Simulation summary

ordered Sn0.75Si0.25O2 in Immm, substitutional Sb impurity at the Sn site (Sb_Sn) (site 1 of 2), 1 out of 9; HSE; calculated maximum gap around the Fermi energy: 2.556 eV; calculated gap between the highest occupied and lowest unoccupied levels: 0.000 eV
Al5Rh4Ir in P4/mmm, (101) surface plane, 11.7 Å thick layer; TASK; calculated energy band gap: 0.0 eV
AlAuTa in P4/nmm, (100) surface plane, 8.5 Å thick layer; r²SCAN; work function φ: 4.1 eV
CuAu3Hf2, thin film exposing the (110) face, approximately 7 Å thick, with Pd on the outermost Au sites; WC; work function φ: 4.0 eV
SiO2 (silicon dioxide) in R-3; LDA; calculated maximum gap around the Fermi energy: 5.631 eV; calculated gap between the highest occupied and lowest unoccupied levels: 5.631 eV [measured: SiO2 (phase not stated): band gap = 9.0 eV (300 K)]
Cd2MgSSe2 in Cmc2_1; MACE-MPA-0 (machine-learned potential); bulk modulus B: 44 GPa
InSn2Se4 in I-42d, neutral In vacancy, 28-atom cell, from the pure elements; vdW-DF2 (remark: doubtful: it includes the strain energy of another functional's geometry); E_form: 1.2 eV
Ag2PbMnCl6 in R-3, neutral Ag vacancy, 30-atom cell; r²SCAN; avg. 1NN radial relaxation around the defect (+ outward, − inward): 0.074 Å; maximum atomic displacement in the host lattice: 0.231 Å
RhLaSi in P2_13; HSE12s+SOC; calculated energy band gap: 0.0 eV [measured: band gap = 0 eV (cubic, a metal, no gap)]
Y8S7 in I4/mmm, neutral Y vacancy (V_Y) (site 1 of 3), 30-site supercell, μ_S at the S-rich limit; vdW-DF2 (remark: doubtful); E_form: -3.3 eV
ZrS in I41md; r²SCAN; unit-cell edge length a: 3.445 Å; c-axis length: 12.06 Å
D019 Ir3W in P6_3/mmc, (0001) surface plane, 6.6 Å thick layer; optB88-vdW; surface energy σ: 2.8 J/m2
VAg3Se4 in P-43m; r²SCAN; hole eff. mass (directional harmonic avg.): 0.625 m₀
LiYF4 in I41/a, (001) surface, 13.3 Å film; HSE; calculated energy band gap: 9.0 eV [measured: bulk LiYF4 (scheelite, I41/a): band gap = 10.3 eV (single crystal)]
AgPdSr2 in P2_1/m; GGA-PBEsol; lowest zone-centre optic mode frequency (negative when imaginary): 53.43 cm-1
Sn2BaCs2S4 in C2/m, (010) surface plane, 4.1 Å thick layer; HISS; calculated smallest valence-to-conduction band gap at the same k-point: 2.096 eV
MgZn3S2Te2 in P3m1; DD-RSH-CAM; calculated maximum gap around the Fermi energy: 1.499 eV; calculated gap between the highest occupied and lowest unoccupied levels: 1.499 eV
Sn3GaZn4Sr2 in P-4m2, neutral B interstitial (B_i), 30-atom simulation cell, with respect to the elemental phases; GGA-PBEsol; E_form: 2.5 eV
Rb2TeO2F4 in I4/m, neutral Rb vacancy (V_Rb), calculated in a cell of 36 atoms; r²SCAN; net spin magnetization integrated over the cell: 1 μB; maximum atom-resolved spin moment: 0.146 μB
Sn2Ag4La3Ge2 in C2/m, substitutional In impurity at the Sn site (In_Sn), 1 out of 6; r²SCAN; electronic DOS in a window of about ±0.4 eV centered on the Fermi energy: 0.316 states/eV per atom
VMoSe4 in Pmma, substitutional Bi impurity at the Se site (Bi_Se) (next to 1 Mo and 2 V), 1 out of 16; OFR2 (remark: doubtful: it includes the strain energy of another functional's geometry); substitution energy E_sub: 1.8 eV
Ni2InTiO6 in R3; r²SCAN; magnetization M: 0.3 Bohr magnetons per atom
Cu8YMg3 in Cm, substitutional Ni impurity at the Cu site (Ni_Cu) (site 1 of 4), 1 out of 24; BEEF-vdW; electronic DOS in a window of about ±0.4 eV centered on the Fermi energy: 0.464 states/eV per atom
Ca3BSbO3 in P63/mmc, Ge substituting for B, 1 in 6; PBEsol+D3(BJ) (remark: doubtful: it includes the strain energy of another functional's geometry); substitution energy E_sub: 3.8 eV